DFT results

Al(N(CH3)2)Cp adsorbed on Al-terminated Ni2Al3(10-11) / rev-vdW-DF2 (remark: this method missed its lab check) / ΔE_form (ref. Al(s), CH4(g), NH3(g), H2(g)) 5.36 eV
cyclo[C(CH2CH3)(SiI)CHCHCHCH] on NiSi(010), terminated by both Ni and Si, axes b < a < c / RPBE//rev-vdW-DF2 (remark: the same calculation in rev-vdW-DF2 missed its lab check; some starts fell apart, so it may be short-lived) / formation energy ΔE_f with respect to gaseous CH4, SiH4, HI and H2 6.69 eV
C2H5 adsorbed on Al/Cu-terminated θ-CuAl2(101) / rev-vdW-DF2 (remark: this method missed its lab check) / formation energy w.r.t. CH4(g) + H2(g) 0.95 eV
Y_Hf near the a-HfO2/a-SiO2 interface, 0.1 Å into the amorphous HfO2 from interface 2, at a site bonded to 7 O, Fermi level at the VBM of amorphous HfO2, against hcp Y and hcp Hf / HISS (remark: one site in one model; a hybrid's energy for a metal is a doubtful reference; not checked against measurements) / ΔH_f (q = -1) 3.37 eV
CHCC(O)CHCHCC adsorbed on Rh(100) / RPBE//rev-vdW-DF2 (remark: the same calculation in rev-vdW-DF2 missed its lab check) / formation energy relative to CH4(g), H2O(g) and H2(g) 10.03 eV
Al(CH3)2 adsorbed on aluminum-terminated RuAl(100) after deposition of 14.9 at./nm² of aluminum, 1.07 nm² cell / RPBE//rev-vdW-DF2 (remark: the same calculation in rev-vdW-DF2 missed its lab check on clean surfaces; the layer is metastable) / formation energy referenced to solid Al and gas-phase CH4 and H2 1.02 eV / adsorption energy relative to that on the clean surface (positive = destabilized) -0.43 eV
SiH3 adsorbed on Mo(321) precovered with 10.8 F per nm², 1.11 nm² cell / r²SCAN+rVV10//rev-vdW-DF2 (remark: the same calculation in rev-vdW-DF2 missed its lab check on clean surfaces; the layer rearranges into a higher form than its reference, and a lower one may exist) / formation energy w.r.t. SiH4(g) + H2(g) -0.94 eV / adsorption energy relative to that on the clean surface (positive = destabilized) 1.79 eV
interstitial H in the near-interface region of the Al2O3/In0.5Ga0.5As(110) system, 0.1 Å into the amorphous Al2O3 from interface 2, the lower (110) face of In0.5Ga0.5As against Al2O3, bonded to 1 As at charge +1, bonded to 1 As at charge -1, Fermi level at the VBM of In0.5Ga0.5As, against H2 molecules / HISS (remark: one site in one model; not checked against measurements) / ΔH_f (q = +1) -0.68 eV / ΔH_f (q = 0) 0.93 eV
single F-for-O substitution in an amorphous oxide with cation composition In:Ga:Zn = 1:1:2, at an O site originally bonded to Ga at 1.82 Å, Zn at 1.96 Å, Zn at 1.97 Å, Fermi level at the conduction band minimum, against ½F2 and ½O2 / DFT (r2SCAN) (remark: a learned potential made the glass; not checked against measurements; one site in one model; in a larger cell the conduction band may take its electrons; includes a lasting rearrangement of the glass) / charged-state formation energy (q = -1) 1.24 eV
C vacancy (V_C) near the SiO2/4H-SiC(11-20) interface, 0.7 Å into the 4H-SiC from interface 1, at a site bonded to 4 Si, Fermi level at the VBM of 4H-SiC, against graphite / hybrid DFT (HSE06) (remark: one site in one model; includes a wider rearrangement of the stack; not converged with the cell's size; not checked against measurements) / ΔH_f (q = +2) -0.13 eV
adsorbed CF2 on Pt(111) / optB88-vdW//rev-vdW-DF2 (remark: the same calculation in rev-vdW-DF2 missed its lab check) / formation energy relative to HF(g), CH4(g) and H2(g) 1.86 eV
O_i near the SiO2/Si-strained Si0.75Ge0.25(110) interface, 3.3 Å into the amorphous SiO2 from interface 1, bonded to 2 Si at charge 0, bonded to 2 Si at charge -2, Fermi level at the VBM of Si0.75Ge0.25, against O2 molecules / DFT (r2SCAN) (remark: one site in one model; not checked against measurements) / ΔH_f (q = 0) -2.49 eV
O_i defect in amorphous In-Ga oxide, cation ratio In:Ga = 1:5, at a site where it rests at charge 0 as a peroxide ion, with O bonded to Ga at 2.00 Å, Ga at 2.09 Å, and O bonded to Ga at 1.87 Å, Ga at 1.99 Å, Fermi level at the conduction band minimum, against ½O2 / DFT (r2SCAN) (remark: a learned potential made the glass; not checked against measurements, and a related check on crystals missed; a single hole may be bound too weakly; one site in one model) / charged-state formation energy (q = -1) 0.11 eV
CH2C(C)CH on η2-CuAl(001) with mixed Al/Cu termination (cell axes ordered b < c < a) / RPBE//rev-vdW-DF2 (remark: the same calculation in rev-vdW-DF2 missed its lab check) / formation energy w.r.t. CH4(g) + H2(g) 6.87 eV
Zn_Si near the a-SiO2/a-InGaZnO4 interface, 1.0 Å into the amorphous SiO2 from interface 1, at a site bonded to 4 O, Fermi level at the VBM of amorphous InGaZnO4, against hcp Zn and Si / hybrid DFT (HSE06) (remark: one site in one model; not converged with the cell's size; a hybrid's energy for a metal is a doubtful reference; not checked against measurements) / ΔH_f (q = 0) 9.35 eV / ΔH_f (q = -2) 11.18 eV
SiBrCH3 on the Sc/Si-terminated ScSi(010) surface (c < a < b setting) / r²SCAN+rVV10//rev-vdW-DF2 (remark: the same calculation in rev-vdW-DF2 missed its lab check; some starts fell apart, so it may be short-lived) / formation energy ΔE_f with respect to gaseous CH4, SiH4, HBr and H2 -0.06 eV
SiH3SiHSiH3 adsorbed on Si-terminated CoSi2(111) with 3.4 EtCp groups per nm² adsorbed beforehand, 1.49 nm² cell / optB88-vdW//rev-vdW-DF2 (remark: the same calculation in rev-vdW-DF2 missed its lab check on clean surfaces; an adsorbate has partly split; the layer has a lower arrangement that the search missed) / formation energy w.r.t. SiH4(g) + H2(g) 0.58 eV
SiHI2 adsorbed on Si-terminated MnP-type RhSi(011) (axes b < a < c) precovered with 4.4 CH2CHCH2 per nm², 1.58 nm² cell / RPBE//rev-vdW-DF2 (remark: the same calculation in rev-vdW-DF2 missed its lab check on clean surfaces; the layer rearranges into a higher form than its reference, and a lower one may exist) / formation energy relative to HI(g), SiH4(g) and H2(g) -0.37 eV
RuO(CH2CHCHCH2) adsorbed on Ru(10-15) with an O precoverage of 8.9 nm⁻², 1.35 nm² cell / rev-vdW-DF2 (remark: this method missed its lab check on clean surfaces; the layer rearranges into a higher form than its reference, and a lower one may exist; the search may have missed a lower arrangement of the layer) / ΔE_form (ref. Ru(s), CH4(g), H2O(g), H2(g)) 4.18 eV
SiH2CH3 on tetragonal MoSi2(112), Si-terminated, precovered with N(CH3)2 (4.0 nm⁻²), 1.24 nm² cell / optB88-vdW//rev-vdW-DF2 (remark: the same calculation in rev-vdW-DF2 missed its lab check on clean surfaces) / formation energy relative to CH4(g), SiH4(g) and H2(g) -0.13 eV / adsorption energy relative to that on the clean surface (positive = destabilized) 0.53 eV
N vacancy near the interface of SiO2 on Si3N4 (model 2), 4.9 Å into the amorphous Si3N4 from interface 2, at a site bonded to 3 Si, Fermi level at the VBM of amorphous Si3N4, against N2 molecules / HISS (remark: one site in one model; the carrier is trapped on other atoms nearby; its rebonding leaves an atom further out short of a bond; not checked against measurements) / ΔH_f (q = +2) -0.33 eV
SiH3 at Ni-terminated Ni2Si(100) (δ phase, b < a < c axis convention) precovered by 5.7 Cl per nm², 1.05 nm² cell / rev-vdW-DF2 (remark: this method missed its lab check on clean surfaces) / formation energy w.r.t. SiH4(g) + H2(g) -1.31 eV / adsorption energy relative to that on the clean surface (positive = destabilized) 0.56 eV
cyclo[CH(SiI)CHCHCHCH] adsorbed on Si-terminated HfSi(210) (axes b < c < a) / RPBE//rev-vdW-DF2 (remark: the same calculation in rev-vdW-DF2 missed its lab check; some starts fell apart, so it may be short-lived) / formation energy ΔE_f with respect to gaseous HI, SiH4, CH4 and H2 5.31 eV
PF3-precovered Ir(111) (2.9 PF3 per nm²) with adsorbed NH2, 1.03 nm² cell / optB88-vdW//rev-vdW-DF2 (remark: the same calculation in rev-vdW-DF2 missed its lab check on clean surfaces) / formation energy w.r.t. NH3(g) + H2(g) -0.45 eV / adsorption energy relative to that on the clean surface (positive = destabilized) 0.02 eV
interstitial H near the interface of Al2O3 on Si(001), 3.7 Å into the Si from interface 1, the upper (001) face of Si against Al2O3, bonded to 2 Si at charge +1, bonded to 1 Si at charge -1, Fermi level at the VBM of Si, against H2 molecules / hybrid DFT (HSE06) (remark: one site in one model; its depth differs with its charge; not checked against measurements) / ΔH_f (q = +1) 0.72 eV
CH3NCH* on Si-terminated IrSi(011) (b < a < c) at a preadsorbed Si coverage of 7.6 nm⁻², 1.57 nm² cell / r²SCAN+rVV10//rev-vdW-DF2 (remark: the same calculation in rev-vdW-DF2 missed its lab check on clean surfaces) / formation energy relative to CH4(g), NH3(g) and H2(g) 0.65 eV / adsorption energy relative to that on the clean surface (positive = destabilized) -0.96 eV
CH2CN on Hf/N-terminated HfN(100) / rev-vdW-DF2 (remark: this method missed its lab check) / formation energy relative to CH4(g), NH3(g) and H2(g) 1.68 eV
O interstitial near the amorphous HfO2/amorphous Al2O3 interface, 5.8 Å into the amorphous HfO2 from interface 1, bonded to 3 Hf + 1 O at charge +2, bonded to 4 Hf at charge -2, Fermi level at the VBM of amorphous HfO2, against O2 molecules / hybrid DFT (HSE06) (remark: one site in one model; not checked against measurements) / ΔH_f (q = +2) -1.36 eV / ΔH_f (q = +1) -0.09 eV / ΔH_f (q = 0) 0.81 eV
Fe_Ga near the a-Al2O3/a-InGaZnO4 interface, 0.4 Å into the amorphous InGaZnO4 from interface 2, at a site bonded to 5 O, Fermi level at the VBM of amorphous InGaZnO4, against bcc Fe and α-Ga / DFT (r2SCAN) (remark: one site in one model; not checked against measurements) / ΔH_f (q = +1) 0.08 eV / ΔH_f (q = 0) 1.00 eV / ΔH_f (q = -1) 3.27 eV
H interstitial near the amorphous ZrO2/amorphous Al2O3 interface, 0.3 Å into the amorphous Al2O3 from interface 2, bonded to 1 O at charge +1, bonded to 2 Zr at charge -1, Fermi level at the VBM of amorphous ZrO2, against H2 molecules / DFT (r2SCAN) (remark: one site in one model; the H stays a proton, with its electrons on the stack's own atoms; not checked against measurements) / ΔH_f (q = 0) 2.27 eV
O vacancy near the SiO2/Si0.5Ge0.5(001) interface, with Si0.5Ge0.5 strained to Si, 0.4 Å into the amorphous SiO2 from interface 1, at a site bonded to 2 Si, Fermi level at the VBM of Si0.5Ge0.5, against O2 molecules / hybrid DFT (HSE06) (remark: one site in one model; not checked against measurements) / ΔH_f (q = +2) 7.94 eV / ΔH_f (q = +1) 7.83 eV / ΔH_f (q = 0) 4.82 eV
O interstitial near the amorphous Al2O3/amorphous SiO2 interface, 2.6 Å into the amorphous Al2O3 from interface 1, bonded to 1 Al + 1 Si at charge +1, bonded to 1 Al + 1 Si at charge -2, Fermi level at the VBM of amorphous Al2O3, against O2 molecules / hybrid DFT (HSE06) (remark: one site in one model; the defect moves or rebonds away from this site; not checked against measurements) / ΔH_f (q = +1) 0.67 eV / ΔH_f (q = 0) 1.65 eV